Within harmonic transition-state theory on rev-vdW-DF2, CCHC* → CHC* + C* on O/Rh(211) (O precoverage = 19.7 nm⁻²) (simulation cell of 1.07 nm² in the surface plane) (remark: this method missed its lab check on clean surfaces' barriers; the surface itself rearranges; the layer rearranges into a higher form than its reference, and a lower one may exist; may include a further rebuilding of the surface) is found to have a log10 k_fwd (s⁻¹) at 200 °C of -8.4, a log10 k_fwd (s⁻¹) at 300 °C of -4.5 and a log10 k_fwd (s⁻¹) at 400 °C of -1.7.